Simulation summary

An ordered monolayer of the thiol C12H26S (R-SH → RS* + H*, R = dodecyl, H* on a surface anion) on clean AlN(10-10) (surface density 4.32 molecules per nm², 2 in each cell) was studied in rev-vdW-DF2 (remark: not checked against measurements), where its reaction energy per molecule (from the uncoated surface and the gas, negative if favourable) equals -3.90 eV and its reaction energy per area (from the uncoated surface and the gas, negative if favourable) equals -16.8 eV/nm².
Y/Nb co-substituted ZrO2 (monoclinic, P21/c) with cation fractions of 6.25% and 6.25%, respectively (polar-phase (001) in-plane lattice, ε∥ = 0%, this phase in its lowest-energy epitaxial orientation, single quasirandom Zr28Y2Nb2O64 supercell) was studied in HSE06 on r2SCAN+rVV10 geometries (remark: not checked against measurements), where its computed band gap (counting any defect levels) equals 4.69 eV.
Within a collision-limit estimate on r2SCAN-D4//PBE0-D3(BJ), the gas-phase reaction Mo(CO)5(OH2) → Mo(CO)5 + H2O (remark: not checked against measurements) is found to have a log10 of an upper bound on the high-pressure rate constant in s⁻¹ (200 °C) of 7.5, a log10 of an upper bound on the high-pressure rate constant in s⁻¹ (300 °C) of 9.0 and a log10 of an upper bound on the high-pressure rate constant in s⁻¹ (400 °C) of 10.1.
Within r2SCAN+rVV10, Si-doped polar orthorhombic Hf0.5Zr0.5O2 (Pca2₁) with Si on 6.25% of cation sites (single-domain (111) epitaxial film at -1% in-plane biaxial strain, single Hf15Zr15Si2O64 SQS, 1 ∥ long axis, 3 ∥ polarization defined relative to the fluorite phase) (remark: not checked against measurements) is found to have an elastic constant C11 of 321 GPa, an elastic constant C22 of 392 GPa, an elastic constant C33 of 384 GPa, an elastic constant C23 of 142 GPa, an elastic constant C13 of 101 GPa and an elastic constant C12 of 136 GPa.
Within HSE06 + a hydrogenic model with r2SCAN's band mass, silicon incorporated on the indium sublattice (Si_{In}) in bixbyite In2O3 (site 8a, first coordination shell 6 × O, average site–O distance 2.18 Å) (remark: the host's gap may be too narrow; this method missed its lab check) is found to have a transition level above valence band (+1/0) of 2.58 eV and a transition level below conduction band (+1/0) of 0.03 eV.
Within scalar-relativistic LDA, an isolated pair of neutral Mo and Te atoms (lowest electronic state found, classical scattering by the repulsive part of the potential, by centre-of-mass energy) (remark: not checked against measurements) is found to have a momentum-transfer cross section (at 100 eV) of 5.46 Å², a momentum-transfer cross section (at 300 eV) of 3.46 Å², a momentum-transfer cross section (at 1000 eV) of 1.90 Å² and a momentum-transfer cross section (at 3000 eV) of 1.03 Å².
Within r2SCAN ΔSCF on HSE06 geometries, a Si atom (bonded to 3 O at 1.57 to 1.63 Å and 1 F at 1.63 Å; bonded to the added F; 0.1 Å into the amorphous Al2O3 from the interface) at an O vacancy with added F (charge +1; 0.3 Å into the amorphous Al2O3 from the interface) in a stack of amorphous Al2O3 on amorphous SiO2 (remark: atoms' shifts narrowly missed their lab check; one small model of the interface; includes a wider rearrangement of the stack; the frozen core made Si's shifts 12% too large in test molecules; includes this model's interface dipole) is found to have a core-level Si 2p binding-energy shift (relative to the mean line inside the amorphous SiO2 without the defect) of 1.24 eV.
aqueous [MoO2F3(OH)]²⁻ (distorted octahedral, singlet) was studied in ωB97M-V/SMD//B3LYP-D4 with no outer waters, where its HOMO energy equals -10.272 eV, its LUMO energy (may be a diffuse state) equals 0.386 eV, its continuum solvation energy equals -877.3 kJ/mol and its dipole moment (about the center of mass) equals 2.60 D.
An O atom (bonded to 2 Ga and 1 Zn; 3.90 Å from the defect) at an O vacancy holding one H (charge -1; as H on metal; the missing O was bonded to 3 Ga; nearest metals Ga at 1.6 Å, Ga at 1.8 Å, Ga at 2.1 Å, Ga at 3.4 Å and Ga at 3.4 Å) in amorphous gallium zinc oxide with an atomic Ga:Zn ratio of 5:1 was studied in HSE06 on r2SCAN geometries (remark: such values missed their lab check; a learned potential made the glass; metals trap two of the electrons, and in HSE06 such forms are almost never as stable as charge +1; the sign means little, as η is near 1), where its quadrupole coupling C_Q of ¹⁷O equals 5.68 MHz.
A Mo atom (in ClMoO2; bonded to 2 O and Cl, and to O of the surface) of the adsorbed product of the step O-H* + MoO2Cl2 → O-MoO2Cl* + HCl on hydroxylated rutile SnO2(110), with 4.7 terminal OH and 4.7 bridging OH per nm² (adsorbed at a surface density of 0.78 × 10¹⁴ per cm²) was studied in HSE06 ΔSCF on r2SCAN+rVV10 geometries (remark: its lab check passed, but had no case like this; its calibration, in a metal, may not carry over; the product may have lower forms; less sure, as electrons probably drifted into a level that the hole pulls down; functionals disagree widely; less sure for a transition metal in a compound), where its core-level Mo 3d5/2 binding energy (from the vacuum level of the adsorbate-free surface, calibrated to one measured line) equals 238.32 eV.
the gas-phase dissociative ionization e⁻ + SnMe3(NCO) → SnMe3 + NCO⁺ + 2 e⁻ was studied in r2SCAN-D4//ωB97X-D3(BJ) (remark: not checked against measurements), where its thermochemical threshold energy at 0 K equals 15.76 eV.
O adatom layer on Al3Sc(111) terminated by both Al and Sc atoms (supercell area of 1.16 nm²) was studied in rev-vdW-DF2 (remark: not checked against measurements; lies above a mixture of thinner and denser layers in rev-vdW-DF2), where its mean formation energy per adsorbate (3.4 per nm², against O2(g)) equals -4.67 eV, its mean formation energy per adsorbate (6.9 per nm², against O2(g)) equals -4.69 eV and its mean formation energy per adsorbate (10.3 per nm², against O2(g)) equals -4.75 eV.
Within HSE06, aluminum incorporated on the gallium sublattice paired with a native nitrogen interstitial (Al_{Ga}–N_{i}) in α-GaN (charge +2, spin 1/2, about C1 symmetry, nucleus: N with 1 N at 1.18 Å and 2 Ga at 2.06 to 2.12 Å, 1.18 Å from the atom with the most spin) is found to have a principal ¹⁴N hyperfine value (smallest in size) of -12.8 MHz, a principal ¹⁴N hyperfine value (middle in size) of -16.0 MHz, a principal ¹⁴N hyperfine value (largest in size) of 36.3 MHz and a core-polarization part of the isotropic ¹⁴N hyperfine coupling of -14.8 MHz.
Within PBEsol, InP (F-43m) ((001)[100] shear loading, all other σij = 0) (remark: the same calculation in r2SCAN missed its lab check) is found to have an ideal shear strength (first peak of the true stress) of 9.42 GPa.
Within CCSD(T)//ωB97X-D3(BJ), the gas-phase dissociative ionization e⁻ + tBuCHO → (CH3)3CCO⁺ + H + 2 e⁻ (parent molecule: 2,2-dimethylpropanal) is found to have a thermochemical threshold energy at 0 K of 10.22 eV.
the gas-phase dissociative ionization e⁻ + WO(NMe2)2 → WO(NMe2)⁺ + NMe2 + 2 e⁻ was studied in B2GP-PLYP-D3(BJ)//ωB97X-D3(BJ) (remark: not checked against measurements; a ground state's spin is unsure), where its thermochemical threshold energy at 0 K equals 11.42 eV.
Within optB88-vdW//rev-vdW-DF2, the SiI4 adsorbate on the Ni/Si-terminated NiSi(111) facet (remark: the same calculation in rev-vdW-DF2 missed its lab check on binding energies; some starts fell apart, so it may be short-lived) is found to have a harmonic free energy of adsorption at 10 Pa (200 °C) of 0.42 eV, a harmonic free energy of adsorption at 10 Pa (300 °C) of 0.68 eV and a harmonic free energy of adsorption at 10 Pa (400 °C) of 0.94 eV.
an O vacancy near the interface of Hf0.5Zr0.5O2 on SiO2 on Si(001) (0.1 Å into the amorphous SiO2 from interface 2, the first interface of SiO2 with Hf0.5Zr0.5O2, total charge 0, reaction: the O vacancy + H2 → 2 H on its cations) was studied in HSE06 (remark: one path at one site in one model; not checked against measurements), where its energy of the initial state relative to the neutral site alone and H2 in the gas equals 0.69 eV, its energy of the transition state relative to the neutral site alone and H2 in the gas equals 1.10 eV and its energy of the final state relative to the neutral site alone and H2 in the gas equals -1.47 eV.
gaseous YCl2(SH) was studied in PBE0-D3(BJ), where its dipole moment equals 0.54 D, its HOMO energy equals -7.82 eV, its computed HOMO-LUMO gap equals 5.15 eV, its zero-point energy equals 27.5 kJ/mol, its standard entropy at 298 K equals 367 J/(mol K) and its harmonic wavenumber of the strongest infrared band equals 379 cm-1.
an H-occupied O vacancy in amorphous In-Ga oxide with In:Ga = 1:1 (averaged over 4 sites with neighbourhood 3 In + 1 Ga) was studied in HSE06 (remark: a learned potential made the glass; not checked against measurements; the RPA puts such levels lower in energy; some of its traps are shallow in r2SCAN, and may ionise in a larger cell), where its transition level below conduction band (+1/-1) equals -0.58 eV and its transition level below conduction band (+1/-1, after any downhill hop at each charge) equals -0.69 eV.
Silver diffusing by the vacancy mechanism in RuAl (Pm-3m) (Ru-site substitutional–vacancy pair, vacancy also on the Ru site) was studied in RPBE on r2SCAN geometries (remark: not checked against measurements; an upper bound; activation energies built on it missed their lab check), where its migration barrier (in all three dimensions) equals 2.23 eV and its top of the highest hop in which the guest moves (above the lowest guest-vacancy pair) equals 1.51 eV.
wurtzite AlN with Ca on 8.33% of the cation sites and Ta on 4.17% of the cation sites (stress-free, one quasi-random Al42Ca4Ta2N48 cell) was studied in r2SCAN+rVV10, where its effective coordination number of N equals 3.8 and its mean bond length of N equals 1.906 Å.
HfCl4 adsorbed on a full inhibitor layer of butylphosphonic acid (bound by BuPO3H2 + H* → PC4H10O3* + H2; 5.1 per nm²) on H-passivated Si(100)-2×1 with each dimer atom bonded to one H (surface cell area 1.18 nm²) was studied in ωB97M-V//r2SCAN+rVV10 (remark: not checked against measurements), where its molecular adsorption energy (negative if bound) equals -0.51 eV.
the gas-phase dissociative ionization e⁻ + α-terpinene → C7H9 (SMILES CC1=CC=[C]CC1) + iPr⁺ + 2 e⁻ (parent molecule: 1-isopropyl-4-methyl-1,3-cyclohexadiene) was studied in r2SCAN-D4//ωB97X-D3(BJ), where its thermochemical threshold energy at 0 K equals 11.24 eV.
Within r2SCAN, an In atom (bonded to 6 O; 3.87 Å from the defect) at an O vacancy holding two H (charge +2; as one H on metal and a hydroxyl; the missing O was bonded to 1 In, 1 Ga and 1 Zn; nearest metals In at 2.0 Å, Ga at 2.0 Å, Zn at 2.5 Å, Zn at 2.9 Å and Ga at 2.9 Å) in non-crystalline InGaZnO4 formed by cooling at 3 kelvin per picosecond (remark: such values missed their lab check, which had only other elements; a learned potential made the glass) is found to have a quadrupole coupling C_Q of ¹¹⁵In of 164 MHz and a field-gradient asymmetry η of 0.56.
a supported Bi_3 cluster on bare m-HfO2(-111) (energetically best mounded or standing shape) was studied in r2SCAN+rVV10 (remark: the heaped form may be barely stable, or a saddle), where its shortest Bi-Bi distance within the cluster equals 2.81 Å, its shortest distance to a surface O atom equals 2.16 Å, its net Bader charge on the cluster equals 0.14 e, its net Hirshfeld spin moment on the cluster equals 0.7 μB and its adhesion energy against the free cluster frozen in this shape (positive if bound) equals 1.60 eV.
Within r2SCAN+rVV10, tetragonal (P42/nmc) ZrO2 with La on 6.25% of the cation sites and Ta on 6.25% of the cation sites (stress-free, one quasi-random Zr28La2Ta2O64 cell) (remark: this method missed its lab check) is found to have an energy relative to the polar Pca21 phase of 7.6 meV per formula unit.
Within harmonic transition-state theory on rev-vdW-DF2, the reaction MoO(HCl)(NH2)* → MoO(NH2)* + HCl* on Mo/N-terminated β-Mo2N(001) (remark: this method missed its lab check on barriers; only an estimate, as no saddle converged) is found to have a log10 of the backward rate constant in s⁻¹ (300 °C, per site at unit coverages) of 4.9.
Within harmonic transition-state theory on r2SCAN+rVV10//rev-vdW-DF2, CoAl(110), Al/Co-terminated: C2H2* → 2 CH* (remark: the same calculation in rev-vdW-DF2 missed its lab check on barriers; the slab's lower magnetic state isn't used) is found to have a log10 of the forward rate constant in s⁻¹ (200 °C) of -4.6, a log10 of the forward rate constant in s⁻¹ (300 °C) of -1.5, a log10 of the forward rate constant in s⁻¹ (400 °C) of 0.7, a log10 of the backward rate constant in s⁻¹ (300 °C, per site at unit coverages) of 0.7 and a log10 of the reaction probability per collision from the gas (300 °C) of 0.0.
Within RPBE ΔSCF on r2SCAN+rVV10 geometries, an N atom (in C8H20N2Si; bonded to 2 C and Si) of reacted SiH2(NEt2)2 (split into C8H20N2Si (on Ru) and 2 × H (on Ru)) on clean Ru(0001) (adsorbed at a surface density of 0.63 × 10¹⁴ per cm²) (remark: not checked against measurements; other products may be lower) is found to have a core-level N 1s binding-energy shift (relative to N bonded to 2 C and Si in gaseous SiH2(NEt2)2, after adding the adsorbate-free surface's work function) of -0.50 eV.
SiMe4 adsorbed on amorphous SiO2 with 4.1 Si-CH3 per nm² (non-dissociative adsorption, θ = 0.69 nm⁻²) was studied in r2SCAN+rVV10 in VASP (remark: not checked against measurements; one small patch, and a learned potential made the glass), where its adsorption energy (negative if bound) equals -0.37 eV.
Within r2SCAN + Boltzmann transport with a constant mean free path, SrNiSi3 (I4mm) (r²SCAN geometry) (remark: this method missed its lab check; the bands' parts of the mean Hall coefficient nearly cancel, so unequal scattering could change even its sign) is found to have an ordinary weak-field Hall coefficient at 295 K (negative if electron-like) (field along a) of 0.585 ×10⁻¹⁰ m³/C, an ordinary weak-field Hall coefficient at 295 K (negative if electron-like) (field along c) of 2.19 ×10⁻¹⁰ m³/C and an ordinary weak-field Hall coefficient at 295 K (negative if electron-like) (averaged over directions) of 1.12 ×10⁻¹⁰ m³/C.